DFT results

Formula	Symmetry	Theory	Remark	Result
NbAu$_{7}$	#225	DFT (r2SCAN)	-	maximum on-site magnetic moment 1.65 μ_B; magnetization 0.22 T; magnitude of the spin polarisation of the Fermi-level density of states 1 %; lowest energy among non-FM spin configurations, referenced to FM 35 meV per magnetic atom
AgMo$_{3}$O$_{10}$	#13	r2SCAN+U	-	maximum on-site magnetic moment 0.39 μ_B; magnetization 0.00 T; lowest energy among non-FM spin configurations, referenced to FM -44 meV per magnetic atom
NaYMnWO$_{6}$	#7	hybrid DFT (HSE06)	-	maximum on-site magnetic moment 4.16 μ_B; magnetization 0.00 T; lowest energy among non-FM spin configurations, referenced to FM -8 meV per magnetic atom
Mn$_{2}$Al$_{5}$	#63	DFT (r2SCAN)	the magnetic order is undecided	maximum on-site magnetic moment 3.37 μ_B; magnetization 0.04 T; magnitude of the spin polarisation of the Fermi-level density of states 18 %; lowest energy among non-FM spin configurations, referenced to FM -4 meV per magnetic atom
NdMg$_{2}$Ni$_{9}$	#166	DFT (r2SCAN)	4f moments left out	maximum on-site magnetic moment 0.45 μ_B; magnetization 0.24 T; magnitude of the spin polarisation of the Fermi-level density of states 51 %; lowest energy among non-FM spin configurations, referenced to FM 13 meV per magnetic atom
Ni$_{2}$ZrSi	#194	DFT (r2SCAN)	the magnetic order is undecided	maximum on-site magnetic moment 0.11 μ_B; magnetization 0.05 T; magnitude of the spin polarisation of the Fermi-level density of states 38 %; lowest energy among non-FM spin configurations, referenced to FM 1.4 meV per magnetic atom
Bi$_{7}$CuNi$_{3}$AsO$_{24}$	#67	r2SCAN+U	the magnetic order is undecided	maximum on-site magnetic moment 1.69 μ_B; magnetization 0.04 T; magnitude of the spin polarisation of the Fermi-level density of states 56 %; lowest energy among non-FM spin configurations, referenced to FM -7 meV per magnetic atom
Sr$_{2}$GaRuO$_{6}$	#87	DFT (r2SCAN)	-	maximum on-site magnetic moment 1.53 μ_B; magnetization 0.00 T; lowest energy among non-FM spin configurations, referenced to FM -51 meV per magnetic atom
HfZn	R-3m	DFT (r2SCAN)	-	maximum on-site magnetic moment 0.62 μ_B; magnetization 0.00 T; magnitude of the spin polarisation of the Fermi-level density of states 0.00 %; lowest energy among non-FM spin configurations, referenced to FM -17 meV per magnetic atom
TlNi3S4	Fmm2	DFT (r2SCAN)	the magnetic order is undecided	maximum on-site magnetic moment 0.26 μ_B; magnetization 0.06 T; magnitude of the spin polarisation of the Fermi-level density of states 97 %; lowest energy among non-FM spin configurations, referenced to FM 0.2 meV per magnetic atom
Ca2RuO6	P42/mnm	DFT (r2SCAN)	the magnetic order is undecided	maximum on-site magnetic moment 0.16 μ_B; magnetization 0.00 T; lowest energy among non-FM spin configurations, referenced to FM 0.0 meV per magnetic atom
ZrFeSn	#216	DFT (r2SCAN)	-	maximum on-site magnetic moment 2.23 μ_B; magnetization 0.35 T; magnitude of the spin polarisation of the Fermi-level density of states 8 %; lowest energy among non-FM spin configurations, referenced to FM 17.6 meV per magnetic atom